First-principles data

compound & space group & functional & result \\
\hline
Rb2KHg2Cl7 & I4/mmm & hybrid DFT (HSE06) & theoretical least direct gap 2.99 eV; theoretical band gap with spin-orbit coupling 1.57 eV; theoretical least direct gap with spin-orbit coupling 2.94 eV \\
SrV2O4 & Pmmn & hybrid DFT (HSE06) & theoretical least direct gap 2.59 eV \\
C$_{13}$H$_{15}$CuN$_3$O$_5$ & Pc & hybrid DFT (HSE06) & theoretical least direct gap 3.99 eV \\
Tl$_2$PdF$_4$ & I4/mmm & DFT (r2SCAN) & theoretical least direct gap 1.97 eV; theoretical band gap with spin-orbit coupling 1.73 eV \\